AlN:Zn,Si (12.5 and 12.5 cat%, respectively), layered hexagonal structure with the layers fixed flat, zero stress, one Al₃₆Zn₆Si₆N₄₈ special quasirandom structure (SQS); r2SCAN+rVV10 (remark: not checked against measurements); lattice constant a 3.286 Å; lattice constant c 4.182 Å
bare (110) face of NiAl, C atom (bonded to 3 H and Zn; one of 2 alike) of intact adsorbed ZnMe2, surface coverage 1.08 nm⁻²; PBEsol ΔSCF on r2SCAN+rVV10 geometries (remark: its lab check passed, but had no case like this; at best metastable, as a reacted form is lower); core-level C 1s binding energy (from the Fermi level, calibrated to one measured line) 282.92 eV